In₃AsSb₂ (space group Imm2, #44), external pressure of 4 GPa; vdW-DF-C09; lowest zone-centre optic mode frequency (negative when imaginary): 31.02 cm^-1
half-Heusler FeTaSb; LDA; orientationally averaged effective hole mass (harmonic average): 0.913 m₀; shear modulus (VRH average): 98.77 GPa; Young's modulus E in the Hill approximation: 255.0 GPa; C11: 375.7 GPa; C12: 116.6 GPa
NiAs-type TiS; r2SCAN; mean density of states in a window of roughly ±0.4 eV centred on EF: 0.534 states/eV per atom
SnSiO4 (space group P2); r2SCAN; average electron effective mass: 0.47 m₀
Zr₂SrBaO₆ (space group P4/mmm, #123); SevenNet-0+D3(BJ) (machine-learned potential); average volume per atom: 14.9 Å3/atom
Ni₅PtFe₂Mn₂ (space group P4mm, #99); PET-OMat-S (machine-learned potential); average volume per atom: 12.1 Å3/atom
CuMnSb (space group I-4m2); PBEsol; net spin moment: 0.00 μB per atom
Se (space group P3₁21, #152), (0001)-plane biaxial strain: -0.75%; PBE+D3(BJ); E_strain: 0.270 meV per atom; average in-plane stress (tensile positive): -0.237 GPa
Mo₂N (space group R3̄m, #166); PBE; mean density of states in a window of roughly ±0.2 eV centred on EF: 0.568 states/eV per atom; average vF: 4.112 10⁵ m/s
PbZn (space group Pmma, #51); r2SCAN; lowest zone-centre optic mode frequency (negative when imaginary): 35.92 cm^-1
Ta₂HfO₆ (space group P3̄m1, #164), constrained to the HfZr₂O₆ lattice; PBEsol; mean density of states in a window of roughly ±0.2 eV centred on EF: 0.452 states/eV per atom
Co₁₀TiCa (space group P6/mmm, #191); r2SCAN (remark: doubtful); calculated energy gap: 0.00 eV
ZnCd₂MgTe₄ (space group Pm, #6); GLLB-SC; average electron effective mass: 0.12 m₀
2H-WSe₂ (space group P6₃/mmc, #194); PBE+D3(BJ); lowest zone-centre optic mode frequency (negative when imaginary): 26.55 cm^-1; average electronic part of the relative permittivity: 13.08
Sc₂PCl (space group Fmmm, #69), external pressure of 3 GPa; AM05; mean density of states in a window of roughly ±0.2 eV centred on EF: 0.682 states/eV per atom
HgZn2SeTe2 (space group P3m1); Stillinger-Weber (force field); shear modulus (VRH average): 20.42 GPa; Young's modulus E in the Hill approximation: 54.25 GPa; C11: 79.54 GPa; C12: 38.53 GPa; C13: 37.47 GPa; C33: 87.81 GPa